DFT (r2SCAN) run on monoclinic Ga₃InAs₃N in Pm finished: calculated band gap = 0.00 eV
GW (G0W0 from r²SCAN) run on Al3P2Sb in I-4m2, +1% uniaxial strain along [001] finished: calculated band gap = 1.70 eV